Computed values

r²SCAN+U gives SrCoO3 [No. 166] an interband ε2 (0.5 eV) of 4.6, an interband ε2 (0.75 eV) of 7.7, an interband ε2 (1 eV) of 14, an interband ε2 (1.25 eV) of 22, an interband ε2 (1.5 eV) of 15 and an interband ε2 (2 eV) of 8.8.

r2SCAN gives SrNi12Si6 [No. 166] an interband ε2 (0.5 eV) of 70, an interband ε2 (0.75 eV) of 48, an interband ε2 (1 eV) of 34, an interband ε2 (1.25 eV) of 25, an interband ε2 (1.5 eV) of 19 and an interband ε2 (2 eV) of 16.

r2SCAN predicts that CaNi3Ge2 [No. 191] has an interband ε2 (3 eV) of 7.7 and an interband ε2 (5 eV) of 7.3.

r2SCAN predicts that Y4Ir3Cu [No. 123] has an interband ε2 (0.5 eV) of 81, an interband ε2 (0.75 eV) of 54, an interband ε2 (1 eV) of 34, an interband ε2 (1.25 eV) of 22, an interband ε2 (1.5 eV) of 15 and an interband ε2 (2 eV) of 9.2.

r2SCAN gives AgZn2 [No. 63] an interband ε2 (0.5 eV) of 44, an interband ε2 (0.75 eV) of 26, an interband ε2 (1 eV) of 21, an interband ε2 (1.25 eV) of 20, an interband ε2 (1.5 eV) of 18 and an interband ε2 (2 eV) of 13.

r2SCAN gives Ti4CuC3 [No. 194] an interband ε2 (0.5 eV) of 52, an interband ε2 (0.75 eV) of 36, an interband ε2 (1 eV) of 35, an interband ε2 (1.25 eV) of 28, an interband ε2 (1.5 eV) of 22 and an interband ε2 (2 eV) of 18.

r2SCAN predicts that BaAg6Zn2 [No. 123] has an interband ε2 (3 eV) of 2.3 and an interband ε2 (5 eV) of 3.8.

r2SCAN predicts that TiNiRhIn [No. 216] has an interband ε2 (0.5 eV) of 133, an interband ε2 (0.75 eV) of 50, an interband ε2 (1 eV) of 24, an interband ε2 (1.25 eV) of 14, an interband ε2 (1.5 eV) of 25 and an interband ε2 (2 eV) of 19.

r2SCAN gives Y2ZrIn [No. 123] an interband ε2 (0.5 eV) of 54, an interband ε2 (0.75 eV) of 39, an interband ε2 (1 eV) of 33, an interband ε2 (1.25 eV) of 27, an interband ε2 (1.5 eV) of 21 and an interband ε2 (2 eV) of 16.

r2SCAN predicts that Sc2NTe [No. 166] has an interband ε2 (0.5 eV) of 2.9, an interband ε2 (0.75 eV) of 7.4, an interband ε2 (1 eV) of 12, an interband ε2 (1.25 eV) of 9.8, an interband ε2 (1.5 eV) of 5.9 and an interband ε2 (2 eV) of 8.3.

r2SCAN predicts that YMg4Pt15 [No. 123] has an interband ε2 (0.5 eV) of 74, an interband ε2 (0.75 eV) of 39, an interband ε2 (1 eV) of 34, an interband ε2 (1.25 eV) of 30, an interband ε2 (1.5 eV) of 26 and an interband ε2 (2 eV) of 26.

r2SCAN gives Pd5Ga2Ge [No. 55] an interband ε2 (3 eV) of 9.6 and an interband ε2 (5 eV) of 7.9.